First-principles data

Li5Ni3Sn2O10 (P1) was studied in r2SCAN+U (remark: the crystal is unstable), where its energy to give off O2 equals 0.73 eV per molecule.
Ag2ZnSiO4 (Pc) (species: O2) was studied in r2SCAN+rVV10, where its energy to give off O2 equals 0.74 eV per molecule and its mass that the first step gives off as O2 equals 1.7 %.
lithium vanadyl silicate (P4/nmm, tetragonal) was studied in r2SCAN+U, where its energy to give off O2 equals 5.52 eV per molecule and its mass that the first step gives off as O2 equals 4.6 %.
Within r²SCAN, LiHgAsO$_{4}$ (Cmcm, orthorhombic) (remark: the crystal is unstable) is found to have an energy to give off O2 of 0.04 eV per molecule.
Pb$_{2}$HfTiO$_{6}$ (I4mm, tetragonal) was studied in r2SCAN+U (remark: the crystal is unstable), where its energy to give off O2 equals 4.82 eV per molecule.
Within r2SCAN+U, Li2NiMnTi2O8 (C2/m) (remark: the crystal is unstable) is found to have an energy to give off O2 of 2.01 eV per molecule.
barium dititanate (Pnma, orthorhombic) was studied in r2SCAN+U (remark: the crystal is unstable), where its energy to give off O2 equals 8.20 eV per molecule.